According to GGA-PBE, delta-molybdenum mononitride (space group P6₃mc, no. 186) (-2% biaxial strain in the (0001) plane) has a density of states N(E) averaged over approximately E_F ± 0.4 eV of 0.428 states/eV per atom.

According to PBE+D3(BJ), TaMoS₄ (space group P3̄m1, no. 164) (-0.8% biaxial strain in the (10-10) plane) (remark: doubtful) has a density of states N(E) averaged over approximately E_F ± 0.4 eV of 0.317 states/eV per atom.

At the LDA level, Mo₃VS₈ (space group Pmm2, no. 25) (+1% biaxial strain in the (010) plane) shows a density of states N(E) averaged over approximately E_F ± 0.4 eV of 0.242 states/eV per atom.

At the r²SCAN level, HfWTi₂O₈ (space group Pm, no. 6) (-1.5% uniaxial strain along [100]) shows a density of states N(E) averaged over approximately E_F ± 0.4 eV of 0.471 states/eV per atom, a strain-induced change in total energy of 1.167 meV/atom and a uniaxial stress (tension positive) of -2.021 GPa.

According to GGA-PBE, Hf₃Ta₂WN₆ (space group P6̄, no. 174) (+3.6% uniaxial strain along [1-100], other dimensions held) has a density of states N(E) averaged over approximately E_F ± 0.4 eV of 0.243 states/eV per atom, a strain-induced change in total energy of 21.08 meV/atom and a uniaxial stress (tension positive) of 15.51 GPa.

According to r²SCAN, Ti2GeSi3 (space group C222) (-0.75% uniaxial strain along [001]) (remark: doubtful: the average over energy may be far from the value at the Fermi level itself, and can even change the other way) has a density of states N(E) averaged over approximately E_F ± 0.4 eV of 0.327 states/eV per atom.

According to revPBE, Sb (elemental antimony) (space group Cmmm, no. 65) has a density of states N(E) averaged over approximately E_F ± 0.4 eV of 0.531 states/eV per atom.

At the GGA-PBE level, TaNbP₂ (space group P6̄, no. 174) (remark: doubtful) shows a density of states N(E) averaged over approximately E_F ± 0.4 eV of 0.381 states/eV per atom.

According to PBE+D2, VO₂ (vanadium(IV) oxide) (space group I4/m, no. 87) has a density of states N(E) averaged over approximately E_F ± 0.4 eV of 0.491 states/eV per atom, a spin polarization around the Fermi energy of 93.40 % and a largest atomic spin magnetic moment of 0.803 μ_B.

At the AM05+U level, La3TiAl2O9 (space group P4/mmm) shows a density of states N(E) averaged over approximately E_F ± 0.4 eV of 0.155 states/eV per atom, a spin polarization around the Fermi energy of 62.67 % and a largest atomic spin magnetic moment of 0.698 μ_B.

At the GGA-PBEsol level, C₅Ge₂Si₅ (space group Pmm2, no. 25) shows a density of states N(E) averaged over approximately E_F ± 0.4 eV of 0.222 states/eV per atom.

At the SCAN level, PdNi₃Si₈ (space group Cmmm, no. 65) shows a density of states N(E) averaged over approximately E_F ± 0.4 eV of 0.285 states/eV per atom.

According to r²SCAN, Mn₅Si₃ (space group P6₃/mcm, no. 193) (+3% biaxial strain in the (0001) plane) has a density of states N(E) averaged over approximately E_F ± 0.4 eV of 0.964 states/eV per atom, a strain-induced change in total energy of 30.89 meV/atom and an average in-plane stress (tensile positive) of 14.80 GPa.

According to LDA, HfZrTa2W2 (space group Pmma) (remark: doubtful) has a density of states N(E) averaged over approximately E_F ± 0.4 eV of 0.870 states/eV per atom.

According to GGA-PBE, La₅Sn₃ (space group P6₃/mcm, no. 193) has a density of states N(E) averaged over approximately E_F ± 0.4 eV of 1.143 states/eV per atom.

According to r2SCAN+rVV10, Mo₃AlC₂ MAX phase has a density of states N(E) averaged over approximately E_F ± 0.4 eV of 0.688 states/eV per atom.

At the GGA-PBEsol level, Cd₃S₂Te (space group C2/m, no. 12) (+1.5% shear strain between [010] and [100]) shows a density of states N(E) averaged over approximately E_F ± 0.4 eV of 0.151 states/eV per atom, a strain-induced change in total energy of 0.429 meV/atom and a shear stress of 0.412 GPa.

According to r²SCAN, HfNb₃S₈ (space group P2/m, no. 10) has a density of states N(E) averaged over approximately E_F ± 0.4 eV of 0.432 states/eV per atom.

According to GGA-PBE, Ca₃LaSi₈ (space group P4̄m2, no. 115) has a density of states N(E) averaged over approximately E_F ± 0.4 eV of 0.316 states/eV per atom.

At the optB88-vdW level, RuCo₂NiSi₈ (space group Cm, no. 8) (at 4 GPa) shows a density of states N(E) averaged over approximately E_F ± 0.4 eV of 0.365 states/eV per atom.

According to LDA, HfFe₆Ga₆ (space group Immm, no. 71) has a density of states N(E) averaged over approximately E_F ± 0.4 eV of 0.688 states/eV per atom, a spin polarization around the Fermi energy of -27.60 % and a largest atomic spin magnetic moment of 1.601 μ_B.

According to GGA-PBEsol, Ti6Ni16Ge7 (space group Fm-3m) (+3.6% biaxial strain in the (110) plane) has a density of states N(E) averaged over approximately E_F ± 0.4 eV of 0.743 states/eV per atom, a strain-induced change in total energy of 29.65 meV/atom and an average in-plane stress (tensile positive) of 9.898 GPa.

According to GGA-PBEsol, Ru₂Si (space group Pnma, no. 62) (on the lattice of Co2Si) has a density of states N(E) averaged over approximately E_F ± 0.4 eV of 0.562 states/eV per atom.

According to r²SCAN, Co₂RhNiP₂ (space group P6̄2m, no. 189) (remark: doubtful) has a density of states N(E) averaged over approximately E_F ± 0.4 eV of 0.594 states/eV per atom and a spin polarization around the Fermi energy of -59.86 %.